DFT results

r²SCAN ΔSCF gives an O atom (of a hydroxyl; neighbours In at 2.13 Å (which has 5 O), In at 2.37 Å (5 O), In at 2.45 Å (6 O); H at 0.980 Å; 0.98 Å from the defect) at interstitial H (charge -1; as a hydroxyl; nearest metals In at 2.4 Å, Zn at 2.5 Å, In at 2.5 Å, In at 2.8 Å and In at 2.9 Å) in amorphous In-Ga-Zn-O (In:Ga:Zn = 4:1:1) (remark: a learned potential made the glass; metals trap two of the electrons, and in HSE06 such forms are almost never as stable as charge +1; includes a lasting rearrangement of the glass; without the cell's charged background, about 0.2 eV higher per unit of positive charge) a core-level O 1s binding-energy shift (relative to its element's mean in the defect-free film) of 1.29 eV.
r²SCAN ΔSCF on r²SCAN+rVV10 geometries predicts that an O atom (in C8H10O2Ru; bonded to C, and to Ru of the surface; one of 2 alike) of the adsorbed product of the step Ru(dmbd)(CO)3 → Ru(dmbd)(CO)2* + CO* (dmbd = 2,3-dimethylbutadiene) on bare Ru(0001) slab (θ = 0.99 nm⁻²) (remark: not checked against measurements; the product may have lower forms) has a core-level O 1s binding-energy shift (relative to O bonded to C in gaseous Ru(dmbd)(CO)3, after adding the adsorbate-free surface's work function) of -3.43 eV, an initial-state part of the O 1s shift (relative to O bonded to C in gaseous Ru(dmbd)(CO)3, after adding the adsorbate-free surface's work function) of -0.39 eV and a final-state (screening) part of the O 1s shift (relative to O bonded to C in gaseous Ru(dmbd)(CO)3, after adding the adsorbate-free surface's work function) of -3.04 eV.
PBEsol ΔSCF on r²SCAN+rVV10 geometries predicts that an O atom (bonded to H and S; donating an H bond to O) of intact adsorbed MeSO3H on am-Al₂O₃ with a surface OH concentration of 7.2 per nm² (θ = 0.90 nm⁻²) (remark: not checked against measurements; one small patch, and a learned potential made the glass; the surface is metastable, as it has a lower form; at best metastable, as a reacted form is lower) has a core-level O 1s binding-energy shift (relative to O bonded to H and S in gaseous MeSO3H) of -1.73 eV.
PBEsol ΔSCF on r²SCAN+rVV10 geometries predicts that an O atom (bonded to C and Si, and to Ir of the surface; one of 2 alike) of intact adsorbed Si(OEt)4 on bare Ir(111) slab (θ = 0.98 nm⁻²) (remark: not checked against measurements) has a core-level O 1s binding-energy shift (relative to O bonded to C and Si in gaseous Si(OEt)4, after adding the adsorbate-free surface's work function) of 0.25 eV.
PBEsol ΔSCF on r²SCAN geometries predicts that Mg on Ti's site in tetragonal SrTiO3 (space group I4/mcm) (charge -2, atom: O with 1 Ti at 1.84 Å, 1 Mg at 2.03 Å and 4 Sr at 2.60 to 2.87 Å, 2.0 Å from the defect) (remark: such values missed their lab check) has a core-level O 1s binding-energy shift (relative to the same site in the perfect crystal) of -0.16 eV and a core-level O 1s binding-energy shift (relative to the mean over O's sites in the perfect crystal) of -0.16 eV.
LAK ΔSCF on r²SCAN geometries gives an O atom (neighbours Ga at 1.79 Å (which has 4 O), In at 2.15 Å (6 O), In at 2.16 Å (6 O); 3.67 Å from the defect) at an O vacancy (charge 0; the missing O was bonded to 1 In and 2 Zn; nearest metals In at 1.2 Å, Zn at 2.3 Å, Zn at 2.4 Å, In at 3.0 Å and Zn at 3.1 Å) in amorphous In-Ga-Zn oxide (In:Ga:Zn = 2:1:3) (remark: not checked against measurements; a learned potential made the glass; includes a lasting rearrangement of the glass) a core-level O 1s binding-energy shift (relative to its element's mean in the defect-free film) of 0.05 eV.
HSE06 ΔSCF on r²SCAN geometries gives N on O's site next to a vacancy of O in monoclinic ZrO2 (space group P21/c) (charge -1, on the O site with 4 Zr at 2.15 to 2.27 Å, atom: O with 3 Zr at 2.03 to 2.17 Å and 1 N at 2.58 Å, 2.6 Å from the defect) (remark: such values missed their lab check) a core-level O 1s binding-energy shift (relative to the same site in the perfect crystal) of -0.41 eV and a core-level O 1s binding-energy shift (relative to the mean over O's sites in the perfect crystal) of -0.65 eV.
LAK ΔSCF on r²SCAN geometries gives the O atom (of those within 4 Å) whose 1s level changes most at an O vacancy holding one H (charge -1; with two electrons trapped on metals) in amorphous In-Ga-Zn-O (In:Ga:Zn = 3:1:2) (remark: not checked against measurements; a learned potential made the glass; without the cell's charged background, about 0.2 eV higher per unit of positive charge; most sites may ionize in a larger cell; some sites include a lasting rearrangement of the glass; most sites are probably less stable than at charge +1) a core-level O 1s binding-energy shift (relative to its element's mean in the defect-free film, mean over 10 sites) of -0.43 eV, a core-level O 1s binding-energy shift (relative to its element's mean in the defect-free film, lowest of 10 sites) of -0.92 eV and a core-level O 1s binding-energy shift (relative to its element's mean in the defect-free film, highest of 10 sites) of 0.71 eV.
PBEsol ΔSCF on r²SCAN+rVV10 geometries predicts that an O atom (in H2HfO2; bonded to H and Hf; one of 2 alike) of the adsorbed product of the step O-H* + O-Hf(OH)3* → (O)2Hf(OH)2* + H2O (earlier: HfCl4 binds at O-H and loses Cl as HCl, then H2O replaces the grafted group's Cl with OH, releasing HCl (three times)) on am-SiO₂ with a surface OH concentration of 4.1 per nm² (θ = 0.69 nm⁻²) (remark: not checked against measurements; one small patch, and a learned potential made the glass; the surface is metastable, as it has a lower form; the product may have lower forms) has a core-level O 1s binding-energy shift (relative to O bonded to 2 H in gaseous H2O) of -1.93 eV.
r²SCAN ΔSCF gives an O atom (neighbours Zn at 1.98 Å (which has 4 O), In at 2.11 Å (5 O), Zn at 2.12 Å (5 O), In at 2.27 Å (6 O)) in amorphous In-Ga-Zn-O (In:Ga:Zn = 2:2:1) (sample 4, generated by quenching, no defect introduced) (remark: not checked against measurements; a learned potential made the glass) a core-level O 1s binding-energy shift (relative to its element's mean in the defect-free film) of -0.74 eV.
LAK ΔSCF on r²SCAN geometries gives an O atom (of a hydroxyl; neighbours Zn at 1.90 Å (which has 4 O), In at 2.34 Å (4 O); H at 0.971 Å; 0.97 Å from the defect) at interstitial H (charge -1; as a hydroxyl; nearest metals Zn at 2.3 Å, Zn at 2.4 Å, In at 2.7 Å, In at 2.7 Å and In at 3.1 Å) in amorphous In-Ga-Zn oxide (In:Ga:Zn = 5:1:6) (remark: a learned potential made the glass; metals trap two of the electrons, and in HSE06 such forms are almost never as stable as charge +1; includes a lasting rearrangement of the glass; without the cell's charged background, about 0.2 eV higher per unit of positive charge) a core-level O 1s binding-energy shift (relative to its element's mean in the defect-free film) of 0.76 eV.
LAK ΔSCF on r²SCAN geometries predicts that an O atom (of a hydroxyl; neighbours Zn at 2.04 Å (which has 4 O), In at 2.17 Å (6 O), In at 2.24 Å (5 O); H at 0.979 Å; 0.98 Å from the defect) at interstitial H (charge +1; as a hydroxyl; nearest metals Zn at 2.5 Å, In at 2.5 Å, In at 2.7 Å, In at 2.7 Å and In at 2.8 Å) in amorphous ternary oxide containing indium and zinc in a mole ratio of 1 to 2 (remark: a learned potential made the glass; without the cell's charged background, about 0.2 eV higher per unit of positive charge) has a core-level O 1s binding-energy shift (relative to its element's mean in the defect-free film) of 1.97 eV.
LAK ΔSCF on r²SCAN geometries gives an O atom (neighbours Zn at 1.95 Å (which has 4 O), Zn at 1.96 Å (4 O), Zn at 1.97 Å (4 O), In at 2.11 Å (6 O); 2.91 Å from the defect) at an O vacancy holding one H (charge +1; as H on metal; the missing O was bonded to 2 In and 2 Zn; nearest metals Zn at 1.8 Å, In at 2.2 Å, Zn at 2.6 Å, In at 3.1 Å and Ga at 3.1 Å) in amorphous In-Ga-Zn-O (In:Ga:Zn = 3:1:1) (remark: not checked against measurements; a learned potential made the glass; without the cell's charged background, about 0.2 eV higher per unit of positive charge) a core-level O 1s binding-energy shift (relative to its element's mean in the defect-free film) of 0.12 eV.
r²SCAN ΔSCF gives an O atom (neighbours In at 2.07 Å (which has 4 O), In at 2.16 Å (5 O), In at 2.18 Å (6 O); 3.63 Å from the defect) at an O vacancy holding two H (charge 0; as two H on metals; the missing O was bonded to 2 Ga and 2 Zn; nearest metals Ga at 1.8 Å, Zn at 2.1 Å, Ga at 2.7 Å, Zn at 2.7 Å and Zn at 3.6 Å) in low-density amorphous InGaZnO₄ (5.24 g/cm³) (remark: not checked against measurements; a learned potential made the glass; includes a lasting rearrangement of the glass) a core-level O 1s binding-energy shift (relative to its element's mean in the defect-free film) of -0.90 eV.
HSE06 ΔSCF on r²SCAN geometries gives an O atom (neighbours Ga at 1.88 Å (which has 4 O), Zn at 1.94 Å (4 O), Zn at 2.03 Å (5 O), In at 2.26 Å (5 O)) in amorphous In-Ga-Zn-O (In:Ga:Zn = 1:1:2) (sample 6, generated by quenching, no defect introduced) (remark: not checked against measurements; a learned potential made the glass) a core-level O 1s binding-energy shift (relative to its element's mean in the defect-free film) of 0.20 eV.
PBEsol ΔSCF on HSE06 geometries gives an O atom (bonded to 1 Si at 1.62 Å and 1 Al at 1.75 Å with an angle of 125°; 0.9 Å into the amorphous SiO2 from the interface at the metal face (0001) of Al0.25Ga0.75N) in a stack of SiO2 on the polar faces of Al0.25Ga0.75N (remark: atoms' shifts narrowly missed their lab check; one small model of the interface) a core-level O 1s binding-energy shift (relative to the mean line inside the amorphous SiO2) of -1.10 eV, an initial-state part of the O 1s shift (relative to the mean line inside the amorphous SiO2) of -0.44 eV and a final-state (screening) part of the O 1s shift (relative to the mean line inside the amorphous SiO2) of -0.66 eV.
RPBE ΔSCF on r²SCAN+rVV10 geometries gives an O atom (bonded to N, and to Ti of the surface) of intact adsorbed N2O on pristine TiN(100) (θ = 0.86 nm⁻²) (remark: not checked against measurements; at best metastable, as a reacted form is lower) a core-level O 1s binding-energy shift (relative to O bonded to N in gaseous N2O, after adding the adsorbate-free surface's work function) of -7.58 eV.
r²SCAN ΔSCF on HSE06 geometries predicts that an O atom (bonded to 2 Al at 1.76 to 1.84 Å and 1 Zn at 2.03 Å; 0.3 Å into the amorphous Al2O3 from the interface) in a stack of amorphous Al2O3 on amorphous InGaZnO4 (remark: atoms' shifts narrowly missed their lab check; one small model of the interface; the band offset between the layers probably has the wrong sign) has a core-level O 1s binding-energy shift (relative to the mean line inside the amorphous InGaZnO4) of 0.23 eV.
PBEsol ΔSCF on HSE06 geometries predicts that an O atom (bonded to 1 Si at 1.61 Å and 1 Al at 1.72 Å with an angle of 122°; 4.0 Å from the defect's centre; 0.8 Å into the amorphous SiO2 from the interface) at interstitial H (charge -1; 0.3 Å into the amorphous SiO2 from the interface) in a stack of bilayer of a-Al₂O₃ on top of a-SiO₂ (remark: atoms' shifts narrowly missed their lab check; one small model of the interface; includes a wider rearrangement of the stack; atoms move off their sites; not converged with the cell's size) has a core-level O 1s binding-energy shift (relative to the same atom without the defect) of -1.27 eV and an initial-state part of the O 1s shift (relative to the same atom without the defect) of -1.27 eV.
HSE06 ΔSCF predicts that an O atom (bonded to 3 Hf at 1.99 to 2.23 Å; 6.1 Å into the amorphous HfO2 from the interface) in a stack of Si(001) with an overlayer of HfO₂ (remark: atoms' shifts narrowly missed their lab check; one small model of the interface) has a core-level O 1s binding-energy shift (relative to the mean line inside the amorphous HfO2) of 0.23 eV.
PBEsol ΔSCF on HSE06 geometries predicts that an O atom (bonded to 3 Hf at 1.92 to 2.13 Å; 3.9 Å from the defect's centre; 3.2 Å into the amorphous HfO2 from the interface) at an O vacancy (charge +2; 5.5 Å into the amorphous HfO2 from the interface) in a stack of amorphous HfO2 on amorphous SiO2 (remark: atoms' shifts narrowly missed their lab check; one small model of the interface) has a core-level O 1s binding-energy shift (relative to the same atom without the defect) of 0.63 eV, an initial-state part of the O 1s shift (relative to the same atom without the defect) of 0.66 eV and a final-state (screening) part of the O 1s shift (relative to the same atom without the defect) of -0.03 eV.
PBEsol ΔSCF on r²SCAN+rVV10 geometries predicts that an O atom (bonded to C, and to 3 W of the surface) of intact adsorbed acetone on bare W(110) slab (θ = 0.88 nm⁻²) (remark: not checked against measurements) has a core-level O 1s binding-energy shift (relative to O bonded to C in gaseous acetone, after adding the adsorbate-free surface's work function) of -0.89 eV.
LAK ΔSCF on r²SCAN geometries predicts that the O atom (of those within 4 Å) whose 1s level changes most at interstitial H (charge -1) in amorphous In-Ga-Zn-O (In:Ga:Zn = 4:2:3) (remark: not checked against measurements; a learned potential made the glass; without the cell's charged background, about 0.2 eV higher per unit of positive charge; some sites include a lasting rearrangement of the glass; most sites probably have a lower form) has a core-level O 1s binding-energy shift (relative to its element's mean in the defect-free film, mean over 23 sites) of -0.32 eV, a core-level O 1s binding-energy shift (relative to its element's mean in the defect-free film, lowest of 23 sites) of -0.94 eV and a core-level O 1s binding-energy shift (relative to its element's mean in the defect-free film, highest of 23 sites) of 0.61 eV.
HSE06 ΔSCF on r²SCAN geometries predicts that an O atom (neighbours Ga at 1.88 Å (which has 5 O), Ga at 1.89 Å (4 O), In at 2.17 Å (5 O)) in amorphous In-Ga oxide (In:Ga = 1:1) (defect-free, quenched sample 1) (remark: not checked against measurements; a learned potential made the glass) has a core-level O 1s binding-energy shift (relative to its element's mean in the defect-free film) of -0.02 eV.